Formula & Space group & Method & Refractive index at long wavelengths & Electronic permittivity & Refractive index at 589 nm & Birefringence at long wavelengths & Birefringence at 589 nm & Onset of direct absorption at 1 per μm [eV] \\
\hline
In$_{2}$SnO$_{5}$ & Pnma & r2SCAN shifted to the HSE06 gap & 2.01 & 4.06 & 2.08 & 0.033 & 0.033 & 3.04 \\